{"compound": "BaZnP", "space_group": "C2/m", "system": "(100) surface, 11.4 Å film", "method": "DFT-r2SCAN", "ionization potential (IP) [eV]": 3.10}